First-principles data

When Al<sub>2</sub>CaTe<sub>4</sub>(1 0 0) (space group P4/nbm, No. 125) (4.0 Å thin film) is calculated with r2SCAN+D4, the electron affinity (EA) is 3.26 eV. When the (001) surface of RbReO4 (space group I41/a) (16.2 Å film) is calculated with BLYP, the electron affinity (EA) is 2.98 eV. When the (100) surface of CsNa2H3 (space group Immm) (8.2 Å film) is calculated with TPSS, the electron affinity (EA) is 0.81 eV. When ordered AgCl<sub>0.5</sub>Br<sub>0.5</sub>(1 0 0) (space group Fmm2, No. 42) (11.2 Å thin film) is calculated with N12-SX, the electron affinity (EA) is 3.87 eV.